{"compound": "Co6Ge5Al", "space_group": "Cmmm, #65", "method": "DFT (PBEsol)", "calculated band gap [eV]": 0.0}
{"compound": "Ga2AuRh4Fe", "space_group": "P4/mmm, #123", "method": "HSE06 hybrid DFT", "calculated band gap [eV]": 0.0}